Computed values

Iron on the gallium site paired with magnesium on the gallium site in beta-Ga2O3 (space group C2/m) (charge 0, spin 2, on the Ga site with 6 O at a mean 2.00 Å and the Ga site with 6 O at a mean 2.00 Å, about C1 symmetry, nucleus: Ga with 4 O at 1.82 to 1.88 Å, 3.33 Å from the atom with the most spin) was studied in DD-PBE0 on HSE06 geometries, where its ⁶⁹Ga quadrupole coupling constant equals 18.5 MHz and its site spin magnetisation (Voronoi-cell integration) equals 0.006 electrons.
Within r2SCAN on HSE06 geometries, Mn on Ga's site next to interstitial N in wurtzite GaN (space group P63mc) (charge +1, spin 2, about Cs symmetry, nucleus: Ga with 4 N at 1.89 to 1.91 Å, 3.54 Å from the atom with the most spin) (remark: a state with opposed spins is lower; not HSE06's ground state) is found to have a ⁶⁹Ga quadrupole coupling constant of 34.1 MHz and a site spin magnetisation (Voronoi-cell integration) of -0.006 electrons.